DFT results

crystal & symmetry & case & functional & avg. surface energy γ$_s$ [J m⁻²] & isotropic part of the mean tensile surface stress [N/m] \\
\hline
Heusler YCu2In & Fm-3m & (111) surface, ending in Cu over In and, on the other side, ending in Y over Cu & DFT (r2SCAN) & 1.33 & 3.0 \\